Task: estimate the HSE06 on r²SCAN+rVV10 geometries result for Mg/Si co-substituted wurtzite AlN with cation-site fractions of 16.7% Mg and 16.7% Si ((0001) film under +1% biaxial strain, one quasirandom Al₃₂Mg₈Si₈N₄₈ supercell, lowest of the unconstrained polarization-reversal paths found, 48 f.u. reversed).
Answer: calculated band gap (at the transition state) 4.15 eV